DFT results

crystal & space group & case & functional & remark & result & experiment \\
\hline
Na₃RbF₄ & Imma, orthorhombic & Imma ordering, 50% unlike pairs & GGA-PBE & doubtful & reciprocal of the direction-averaged inverse hole effective mass 1.819 m_e & - \\
HfZrS₂Se₂ & Cm, monoclinic & uniaxial [001] strain of +1.5% & GGA-PBE & - & reciprocal of the direction-averaged inverse hole effective mass 0.306 m_e & - \\
Ga₂Al₂PAs₃ & Cm, monoclinic & uniaxial [100] strain of +1% & GGA-PBEsol & - & reciprocal of the direction-averaged inverse hole effective mass 0.178 m_e; strain energy 0.780 meV/atom; uniaxial stress (tension positive) 1.246 GPa & - \\
Zn₆S₃SeTe₂ & P3m1, trigonal & +0.8% equibiaxial strain in (0001) & GGA-PBEsol & - & reciprocal of the direction-averaged inverse hole effective mass 0.291 m_e; strain energy 0.880 meV/atom; mean in-plane stress σ∥ (positive = tensile) 0.972 GPa & - \\
InGa₃TeSe₃ & P3m1, trigonal & applied [11̄00]–[112̄0] shear of +1.2% & PBE+D3(BJ) & doubtful: the gap is so narrow that the bands may be inverted & reciprocal of the direction-averaged inverse hole effective mass 0.105 m_e & - \\
CdMg₂ZnS₃Se & Cm, monoclinic & +1.2% equibiaxial strain in (001) & DFT-LDA & - & reciprocal of the direction-averaged inverse hole effective mass 0.414 m_e; strain energy 1.092 meV/atom; mean in-plane stress σ∥ (positive = tensile) 0.695 GPa & - \\
Ge₃Sn₂SiN₈ & Pm, monoclinic & uniaxial [100] strain of +3% & GGA-PBEsol & doubtful & reciprocal of the direction-averaged inverse hole effective mass 1.805 m_e & - \\
GaAl3N4 & Pm & +1% biaxial strain in the (010) plane & r²SCAN & - & reciprocal of the direction-averaged inverse hole effective mass 0.729 m_e; strain energy 2.834 meV/atom; mean in-plane stress σ∥ (positive = tensile) 4.242 GPa & - \\
InGaS2 & R3m & +2% biaxial strain in the (0001) plane & DFT-LDA & - & reciprocal of the direction-averaged inverse hole effective mass 0.181 m_e; strain energy 6.199 meV/atom; mean in-plane stress σ∥ (positive = tensile) 2.112 GPa & - \\
MgZnSi₂O₆ & C2/c, monoclinic & - & GGA-PBEsol & - & reciprocal of the direction-averaged inverse hole effective mass 4.898 m_e & - \\
SnGeTe₂ & R3̄m, rhombohedral & - & GGA-PBE & doubtful: the gap is so narrow that the bands may be inverted & reciprocal of the direction-averaged inverse hole effective mass 0.038 m_e & - \\
HfPtS4 & P2/m & -1.5% biaxial strain in the (100) plane & PBE+D3(BJ) & - & reciprocal of the direction-averaged inverse hole effective mass 0.573 m_e; strain energy 4.396 meV/atom; mean in-plane stress σ∥ (positive = tensile) -2.326 GPa & - \\
LuNbO4 & P21 & - & r²SCAN & doubtful & reciprocal of the direction-averaged inverse hole effective mass 2.355 m_e & - \\
ZnCdSn2O6 & R3 & - & GGA-PBE & - & reciprocal of the direction-averaged inverse hole effective mass 2.737 m_e & - \\
cubic barium titanium oxide & - & - & GGA-PBEsol & doubtful & reciprocal of the direction-averaged inverse hole effective mass 1.128 m_e & - \\
LuCuO2 & R-3m & at 1.5 GPa & AM05 & doubtful & reciprocal of the direction-averaged inverse hole effective mass 1.323 m_e & - \\
LiC & Immm, orthorhombic & - & GGA-PBE & - & reciprocal of the direction-averaged inverse hole effective mass 1.866 m_e & - \\
hexagonal cadmium(II) telluride & - & -1% equibiaxial strain in (0001) & GGA-PBE & - & reciprocal of the direction-averaged inverse hole effective mass 0.165 m_e; strain energy 1.746 meV/atom; mean in-plane stress σ∥ (positive = tensile) -0.667 GPa & unstrained CdTe (zincblende, F-43m): hole mass = 0.63 m_e (300 K) \\
In₂GaP₃ & I4̄m2, tetragonal & -2% equibiaxial strain in (110) & GGA-PBEsol & - & reciprocal of the direction-averaged inverse hole effective mass 0.149 m_e; strain energy 6.416 meV/atom; mean in-plane stress σ∥ (positive = tensile) -2.194 GPa & - \\
Pb3ZrSn2O9 & P4mm & - & GGA-PBEsol & - & reciprocal of the direction-averaged inverse hole effective mass 0.974 m_e & - \\
CsPbBrCl₂ perovskite & P4/mmm, tetragonal & +2.25% strain along the [001] axis, no transverse cell relaxation & r²SCAN & - & reciprocal of the direction-averaged inverse hole effective mass 0.200 m_e & - \\
LaCuOS & P4/nmm & +1% biaxial strain in the (110) plane & PW91 & - & reciprocal of the direction-averaged inverse hole effective mass 0.847 m_e & - \\
InGa2Al3P6 & Cm & -0.8% uniaxial strain along [001] & PBEsol+D3 & - & reciprocal of the direction-averaged inverse hole effective mass 0.280 m_e & - \\
SnMgO₂ & - & sheet & r²SCAN & doubtful & reciprocal of the direction-averaged inverse hole effective mass 1.577 m_e & - \\
BiSbGa₂Te₆ & - & sheet & GGA-PBE & doubtful & reciprocal of the direction-averaged inverse hole effective mass 1.335 m_e & - \\
Zn₂TiSnO₆ & C2/m, monoclinic & - & GGA-PBE & doubtful & reciprocal of the direction-averaged inverse hole effective mass 1.030 m_e & - \\
h-BN & P63/mmc & -0.8% uniaxial strain along [11-20] & DFT-LDA & doubtful & reciprocal of the direction-averaged inverse hole effective mass 0.867 m_e & - \\
cubic double perovskite barium yttrium niobate & - & -4.5% strain along the [111] axis, no transverse cell relaxation & GGA-PBEsol & - & reciprocal of the direction-averaged inverse hole effective mass 1.334 m_e; uniaxial stress (tension positive) -12.16 GPa & - \\
W₂Mo₂Se₇Te & Pm, monoclinic & - & DFT-LDA & - & reciprocal of the direction-averaged inverse hole effective mass 1.018 m_e & - \\
lanthanum scandium oxide (LaScO₃) & P3m1, trigonal & - & DFT-LDA & - & reciprocal of the direction-averaged inverse hole effective mass 2.101 m_e & - \\
InGaAl2Se6 & Cm & +1.2% biaxial strain in the (001) plane & DFT-LDA & doubtful & reciprocal of the direction-averaged inverse hole effective mass 0.685 m_e & - \\
HfTi₃O₈ & C2/m, monoclinic & - & GLLB-SC & - & reciprocal of the direction-averaged inverse hole effective mass 3.208 m_e & - \\